Computed values

aqueous-phase F⁻ attack that cleaves the Si–N bond of the SiN_x model cluster Si(NH$_{2}$)$_{2}$(OH)-NHSiH$_{3}$, 3 additional explicit H₂O, etchant at 1 mol L⁻¹, associative reaction path | DLPNO-CCSD(T)/CBS//B3LYP-D4 plus ωB97M-V/SMD solvation (remark: this method missed its lab check) | reactant-complex free energy at 25 °C, referenced to the free reactants 32.5 kJ mol⁻¹ | ΔG of TS1 for Si-F bond formation at 25 °C with respect to the separate reactants 56.2 kJ mol⁻¹ | ΔG of the first intermediate (adduct) vs. separated reactants at 25 °C 37.7 kJ mol⁻¹ | free energy of the hydrogen-transfer transition state TS2 with respect to the isolated reactants at 25 °C 75.2 kJ mol⁻¹ | ΔG(IM2) relative to isolated reactants (adduct, T = 25 °C) 67.3 kJ mol⁻¹ | Gibbs free energy change from the isolated reactants to the third transition state (coupled Si-N cleavage and H transfer) at 25 °C 73.2 kJ mol⁻¹
reaction in which H$_{2}$O$_{2}$ in water oxidizes the indium–arsenic bond of the InAs model cluster InCl$_{2}$(H$_{2}$O)-AsH$_{2}$, with 3 extra water molecules treated explicitly, 1 mol L⁻¹ etchant, oxidation via a multistep mechanism | r²SCAN-D4/SMD//B3LYP-D4 (remark: this method missed its lab check; includes the metal's uptake of water; the metal may hold too few waters) | reactant-complex free energy at 25 °C, referenced to the free reactants 8.3 kJ mol⁻¹ | Gibbs energy of the first transition state relative to the separated reactants (As-O forms, O-O breaks and 3 H transfers, 25 °C) 55.2 kJ/mol | Gibbs energy of the intermediate relative to the separated reactants (with the bond whole and no new group other than water on the metal after the oxidant has split, 25 °C) -256.7 kJ/mol | ΔG$_{PC}$ relative to isolated reactants (T = 25 °C) -264.6 kJ mol⁻¹
H$_{3}$O⁺-promoted hydrolysis of the Si–F bond of Si(OH)$_{3}$-F in aqueous acid, 3 additional explicit H₂O, etchant at 1 mol L⁻¹, associative reaction path | DLPNO-CCSD(T)/CBS//B3LYP-D4 plus ωB97M-V/SMD solvation (remark: this method missed its lab check; probably too high, as the hydronium must stay beside the bond) | reactant-complex free energy at 25 °C, referenced to the free reactants 31.7 kJ mol⁻¹ | ΔG of TS1 for Si-O bond formation at 25 °C with respect to the separate reactants 67.2 kJ mol⁻¹ | relative Gibbs energy of the intermediate adduct (25 °C, separated reactants taken as zero) 66.3 kJ mol⁻¹ | Gibbs free energy of TS2 (Si–F bond cleavage with 2 H transfers) relative to the separated reactants at 25 °C 109.3 kJ mol⁻¹ | ΔG$_{PC}$ relative to isolated reactants (T = 25 °C) 69.6 kJ mol⁻¹
the aqueous oxidation of the Si-Ge bond of SiH(SiH3)2-GeH3 (a cluster model of SiGe) by H2O2, 3 further explicit waters, etchant at 1 mol/L, multistep oxidation | LC-ωPBE-D3(BJ)/SMD//B3LYP-D4 (remark: this method missed its lab check) | reactant-complex free energy at 25 °C, referenced to the free reactants 31.6 kJ mol⁻¹ | relative Gibbs energy of the intermediate adduct (25 °C, separated reactants taken as zero) 114.5 kJ mol⁻¹ | Gibbs energy of the second transition state relative to the separated reactants (Ge-O forms, Si-Ge breaks, O-O breaks and 2 H transfers, 25 °C) 155.3 kJ/mol | ΔG$_{PC}$ relative to isolated reactants (T = 25 °C) -374.8 kJ mol⁻¹